Simulation summary

Crystal  Space group  Method  Eg^dir − Eg (HSE06+SOC) [eV]
Ti3Zr5Pb8O24  No. 6  HSE06 with spin-orbit coupling  0.00
TeSe3O  P1  HSE06 with spin-orbit coupling  0.30
Sn2Cs2ICl5  No. 38  HSE06 with spin-orbit coupling  0.01
Ti2ZrO6  No. 1  HSE06 with spin-orbit coupling  0.01